Calculated properties

[rev-vdW-DF2] adsorbed CHCCHCHCC on Mo(110) (remark: this method missed its lab check): formation energy with CH4(g) and H2(g) as reference states = 4.18 eV
[rev-vdW-DF2] acac adsorbed on Ru(10-15), acac: acetylacetonate (remark: this method missed its lab check): formation energy referenced to gas-phase CH4, H2O and H2 = 2.91 eV
[HSE06] H_i in a melt-quenched a-InGaZnO4 model, dT/dt = -3 K/ps during the quench, mean over 3 sites with 1 In + 1 Ga + 1 Zn around the hydroxyl's O, Fermi level at the conduction band minimum, against ½H2 (remark: a learned potential made the glass; not checked against measurements): E_form, charge state +1 = -0.64 eV